Calculated properties

tetragonal SrCaCd2O4 (I4/mmm, #139) by PBEsol -> electronic density of states near the Fermi level (within about 0.2 eV) 0.102 states/eV per atom
Mo2TaNbAs6 (Cm), at 12 GPa by vdW-DF3-opt2 -> calculated energy band gap 0.00 eV
MgIn2 (I4/mmm), +4.5% uniaxial strain along [110] by PBEsol -> mean lateral strain ε_lat -1.783 %
FePt3Pd12 (P4/mmm) by MACE-MPA-0 (machine-learned potential) (remark: without LO-TO splitting) -> highest phonon wavenumber at q = 0 (without LO–TO splitting) 209 cm⁻¹
triclinic C8H26Al2N4 (P-1, #2), +2% biaxial strain in the (001) plane, other dimensions held by HSE06+D3 -> calculated smallest direct gap 5.093 eV
VIr4Ni3 (I4/mmm) by PET-OMat-S (machine-learned potential) -> average volume per atom 13.0 Å³/atom
cubic Na2AgRhCl6 (Fm-3m, #225) by OFR2 -> average volume per atom 23.5 Å³/atom
tetragonal RhPt2Cu4Ni (I4/mmm, #139), -0.5% biaxial strain in the (001) plane by HSE06 -> electronic density of states near the Fermi level (within about 0.2 eV) 0.605 states/eV per atom, E(ε) − E(0) 0.357 meV atom⁻¹, mean in-plane stress σ∥ (positive = tensile) -0.736 GPa
monoclinic SnBr2I2 (C2/c, #15), at 1 GPa by r²SCAN -> calculated smallest direct gap 2.316 eV
Co2NiAl2 (R3m) by EAM (force field) -> lowest optical-branch frequency at the BZ center (negative for an imaginary mode) 149.1 cm⁻¹
orthorhombic Mg4NiRhPt2Sb4 (I222, #23) by PBEsol -> average volume per atom 19.5 Å³/atom
hexagonal Hf3TiC2S2 (P-6m2, #187) by PET-MAD-S 1.6 (machine-learned potential) -> average volume per atom 14.3 Å³/atom